| Compound | Symmetry | Case | Theory | Remark | Electron band mass [mₑ] |
|---|---|---|---|---|---|
| monoclinic Mo1 O8 W1 Zr1 | Cm | pressure: 3 GPa | revTPSS | - | 1.09 |
| orthorhombic Au1 Cl1 S2 | C2221 | - | DFT-LDA | doubtful: it relaxed to a cell whose proportions differ from the given one's by over 8% | 0.64 |